Q: What does GGA-PBEsol give for AuAg3 (Cmcm)?
A: The density of states within about 0.2 eV of the Fermi level is 0.311 states/eV per atom.

Q: What does GGA-PBEsol give for the (100) surface of Tb2Ni2Sn (P4/mbm) (7.2 Å film)?
A: The density of states within about 0.2 eV of the Fermi level is 3.519 states/eV per atom, the spin polarisation near the Fermi level is -78.41 % and the largest spin moment on one atom is 5.920 μB.

Task: estimate the GGA-PBEsol result for the (110) surface of HfNb2Mo (P4/mmm) (4.6 Å film).
Answer: density of states within about 0.2 eV of the Fermi level 1.444 states/eV per atom

Task: estimate the LDA result for MnCoCaGe2 (I-4m2, No. 119).
Answer: density of states within about 0.2 eV of the Fermi level 0.689 states/eV per atom, spin polarisation near the Fermi level -40.74 % and largest spin moment on one atom 2.134 μB

Task: estimate the r2SCAN+rVV10 result for Ni2PtMo (I-4m2, No. 119).
Answer: density of states within about 0.2 eV of the Fermi level 0.742 states/eV per atom and mean Fermi velocity 3.221 10⁵ m/s

Task: estimate the LDA result for a (001) film of SrPd4Bi2 (about 11 Å thick (on the ordered crystal's own axes), with Sb for the outermost Bi).
Answer: density of states within about 0.2 eV of the Fermi level 0.625 states/eV per atom

Task: estimate the HISS result for the (100) facet of Ga2Ti2Hf (P4/mbm, No. 127) (7.2 Å thick film).
Answer: density of states within about 0.2 eV of the Fermi level 0.718 states/eV per atom

Task: estimate the r²SCAN result for a (001) film of SnPd2Ca (~11 Å thick, indexed on the ordered crystal's axes, outermost Ca replaced by Sr).
Answer: density of states within about 0.2 eV of the Fermi level 0.377 states/eV per atom